Relaxed structures from a DFT study of the reaction TaI5* → TaI4* + I* on Al-terminated Al3Ta(110) precovered with 5.0 C2H5 per nm²

They can include metastable forms and reference structures, such as a clean host or a free molecule. Learned potentials proposed many of the starting structures, and made any amorphous part.

A slab (Al66C14H35Ta18), relaxed in rev-vdW-DF2 with the first 48 atoms held:
133
Lattice="10.8783 0 0 -2.7196 12.8247 0 0 0 30" pbc="T T F"
Al 1.36 2.138 6
Al 4.079 2.138 6
Al 6.799 2.138 6
Al 9.518 2.138 6
Al -1.36 6.412 6
Al 1.36 6.412 6
Al 4.079 6.412 6
Al 6.799 6.412 6
Al -1.36 10.687 6
Al 1.36 10.687 6
Al 4.079 10.687 6
Al 6.799 10.687 6
Al 0 0 7.36
Ta 2.72 0 7.36
Al 5.439 0 7.36
Ta 8.159 0 7.36
Ta 0 4.275 7.36
Al 2.72 4.275 7.36
Ta 5.439 4.275 7.36
Al 8.159 4.275 7.36
Al 0 8.55 7.36
Ta 2.72 8.55 7.36
Al 5.439 8.55 7.36
Ta 8.159 8.55 7.36
Al 1.36 2.138 8.72
Al 4.079 2.138 8.72
Al 6.799 2.138 8.72
Al 9.518 2.138 8.72
Al -1.36 6.412 8.72
Al 1.36 6.412 8.72
Al 4.079 6.412 8.72
Al 6.799 6.412 8.72
Al -1.36 10.687 8.72
Al 1.36 10.687 8.72
Al 4.079 10.687 8.72
Al 6.799 10.687 8.72
Ta 0 0 10.079
Al 2.72 0 10.079
Ta 5.439 0 10.079
Al 8.159 0 10.079
Al 0 4.275 10.079
Ta 2.72 4.275 10.079
Al 5.439 4.275 10.079
Ta 8.159 4.275 10.079
Ta 0 8.55 10.079
Al 2.72 8.55 10.079
Ta 5.439 8.55 10.079
Al 8.159 8.55 10.079
Al 6.792 6.411 11.336
Al 4.091 2.14 11.376
Al 6.808 2.127 11.378
Al 1.361 10.679 11.369
Al 6.793 10.691 11.36
Al 9.535 2.136 11.474
Al 1.386 2.159 11.479
Al 1.341 6.417 11.466
Al 4.083 6.423 11.473
Al 9.496 6.4 11.477
Al -1.363 10.688 11.501
Al 4.074 10.684 11.487
Ta 2.765 0.009 12.75
Ta 0.005 4.277 12.716
Ta 5.464 4.265 12.742
Ta 2.686 8.549 12.736
Ta 8.101 8.546 12.735
Ta 5.453 12.822 12.741
Al 8.189 4.229 12.956
Al 2.726 4.36 12.997
Al 5.381 8.591 12.977
Al 2.755 12.748 12.995
Al 0.035 0.089 13.063
Al -0.053 8.463 13.063
Al 6.788 6.421 13.912
Al 6.794 10.704 13.944
Al 4.125 2.12 13.975
Al 6.798 2.095 13.989
Al 1.349 10.647 13.954
Al 1.414 2.226 14.295
Al 9.511 2.185 14.312
Al 9.463 6.314 14.31
Al 1.333 6.369 14.294
Al 4.096 6.503 14.311
Al -1.366 10.697 14.335
Al 4.069 10.675 14.351
H 7.832 5.367 16.103
C 1.894 2.672 16.224
H 2.723 3.403 16.162
C 8.765 5.959 16.198
C 4.755 6.647 16.24
H 5.683 7.255 16.231
C 9.361 2.168 16.338
C 1.36 6.484 16.328
H 5.636 4.64 16.4
C -1.474 10.768 16.351
C 4.052 10.811 16.368
H 0.522 8.491 16.546
H 2.281 8.463 16.48
H 7.557 0.949 16.609
H 7.253 2.705 16.621
H 1.041 3.243 16.628
H 7.93 7.949 16.589
H 7.29 10.258 16.645
H 7.61 12.007 16.612
H 2.66 12.496 16.574
H 3.102 0.918 16.746
H 10.066 1.402 16.705
H 9.753 3.137 16.689
H 9.474 5.254 16.667
H 0.484 5.946 16.718
H 2.235 5.909 16.672
H -1.094 9.8 16.717
H 1.878 10.909 16.694
H 4.946 11.384 16.67
H -0.757 11.534 16.685
H 4.028 7.272 16.785
H 4.184 9.794 16.78
C 7.972 1.92 16.927
C 1.406 7.914 16.862
C 8.019 11.037 16.942
C 5.003 5.331 16.983
C 2.797 11.469 16.952
C 8.522 7.17 17.1
C 2.273 1.522 17.155
H 4.061 4.796 17.184
H 1.428 0.835 17.315
H -1.409 7.637 17.405
H 7.975 1.924 18.032
H 5.498 5.494 17.956
H 7.98 6.896 18.022
H 1.444 7.95 17.965
H 8.026 11.048 18.047
H 2.591 1.884 18.148
H 2.826 11.527 18.054
